Calculated properties

Formula & Symmetry & Case & Method & Remark & Chlorine-35 hyperfine interaction principal value closest to zero [MHz] & Chlorine-35 hyperfine interaction principal value of second-largest magnitude [MHz] & Largest-magnitude principal value of the ³⁵Cl hyperfine tensor [MHz] \\
\hline
monoclinic zirconia & P21/c, no. 14 & Cl_O-Y_Zr complex, charge +1, spin 1/2, on the O site with 3 Zr at a mean 2.09 Å, about C1 symmetry, nucleus: Cl with 2 O at 2.37 to 2.70 Å, 3 Zr at 2.47 to 3.03 Å and 1 Y at 2.74 Å, part of the defect, 2.37 Å from the atom with the most spin & HSE & this charge is never the stable one; the isotropic part lacks core polarization; in a test radical the isotropic part was over 25% off the all-electron value & 41.3 & 41.6 & 121 \\